First-principles data

| Compound | System | Functional | Remark | Result |
|---|---|---|---|---|
| Si-site vacancy with 2 H atoms added, near the interface of SiO2 on (001) Si (model 2) | z = 2.7 Å into Si, with z = 0 at interface 1 | HSE06 | one site in one model | net spin moment (charge state 0) 0.00 μB |
| As dangling bond (backed by two Ga) with added F near the interface of Al2O3 on As-terminated GaAs(001) | 0.7 Å below the upper Al2O3/As-terminated GaAs(001) interface (interface 1), in the GaAs | HSE06 | one site in one model; the passivant doesn't stay bonded at the defect; the defect moves or rebonds away from this site | net spin moment (charge state 0) 0.00 μB; length of the F atom's shortest bond, to Al (charge state 0) 1.722 Å; intrinsic atomic orbital (IAO) charge of the F atom (charge state 0) -0.60 e |
| near-interface H-decorated B_C defect in the polar-face SiO2/4H-SiC stack | interface 1 (SiO2 on the silicon face, (0001), of 4H-SiC), 6.4 Å into the 4H-SiC | HSE06 | one site in one model | net spin moment (charge state 0) 0.00 μB |
| an As dangling bond (backed by two Ga and one In) with added Cl near the interface of Al2O3 on In0.5Ga0.5As(110) | 1.0 Å into the In0.5Ga0.5As from interface 2, the lower (110) face of In0.5Ga0.5As against Al2O3 | HSE06 | one site in one model; the passivant also bonds to other atoms | net spin moment (charge state 0) 0.00 μB; length of the Cl atom's shortest bond, to As (charge state 0) 2.239 Å; intrinsic atomic orbital (IAO) charge of the Cl atom (charge state 0) -0.04 e |